Calculated properties

Li7TaO6 (space group R3), Al substituting for Li (site 1 of 3), 1 in 14 by PET-OMat-S (machine-learned potential) => substitution energy E_sub 3.08 eV
Ti3TaMn2 (space group No. 123) by MACE-MPA-0 (machine-learned potential) => C44 52.67 GPa, Poisson's ratio (Hill) 0.363, longitudinal acoustic velocity (polycrystalline average) 5.303 km s⁻¹, polycrystalline shear wave velocity 2.460 km s⁻¹, θ_D^el 337.5 K
(11-20)-oriented ZrCo2P2 surface (space group No. 164), 3.6 Å thick film by MS-PBEl => vacuum work function 4.20 eV
Pt2Ge (space group No. 157), Ga_Pt (11-fold site), 1 out of 18 by HSE => electronic DOS in a window of about ±0.4 eV centered on the Fermi energy 0.145 states/eV per atom
Ag2AlF5, thin (010)-oriented layer, slab thickness of about 14 Å, indexed in the ordered cell, F atoms nearest the surface replaced with Br by HSE => VBM depth below vacuum 7.28 eV
YCo4Ni8 (space group C2/m) by MS-B86bl => electronic DOS in a window of about ±0.4 eV centered on the Fermi energy 0.870 states/eV per atom, spin polarization near E_F -58.35 %, maximum local spin moment 1.657 Bohr magnetons
(110)-oriented V4Mo5 surface (space group No. 139), 6.5 Å thick film by r2SCAN+SOC => vacuum work function 4.74 eV
(100)-oriented FeNi4Al surface (space group No. 12), 7.6 Å thick film by GGA-PBEsol => electronic DOS in a window of about ±0.2 eV centered on the Fermi energy 0.967 states/eV per atom, spin polarization near E_F -39.33 %, maximum local spin moment 2.558 Bohr magnetons
PtAg3Zn4, thin (110)-oriented layer, thickness ~8 Å, Cu replacing the outermost Ag atoms by HSE (remark: doubtful) => vacuum work function 4.38 eV
(11-20)-oriented AlBAs2 surface (space group No. 160), 5.5 Å thick film by PET-MAD-S 1.6 (machine-learned potential) => γ_surf 0.74 J/m2
(100)-oriented Ta5Cr surface (space group No. 65), 9.2 Å thick film by HSE => calculated band-gap energy 0.00 eV
Be4Si3GeP2Sb2As4 (space group P1) by SOGGA11 (remark: doubtful: it includes the strain energy of another functional's geometry) => ΔH_f -0.16 eV/atom
KHfO3 (space group C2/c), (010) surface, 11.4 Å film by HSE => calculated band-gap energy 0.97 eV
NbRh5In4 (space group No. 123) by r²SCAN => cell parameter a 3.063 angstrom, c 17.40 angstrom, ρ 10.85 g/cc, nearest-neighbor distance averaged over all atoms 2.769 angstrom, shortest interatomic distance 2.767 angstrom
Sc3Ag2RhGe3 (space group No. 38) by SevenNet-l3i5 (machine-learned potential) => ΔH_f -0.71 eV/atom
La2PdCuO6, thin (11-20)-oriented layer, thickness ~8 Å, S replacing the outermost O atoms by r²SCAN (remark: doubtful: a missing or small moment may come from starting with too little spin, or none) => calculated band-gap energy 0.00 eV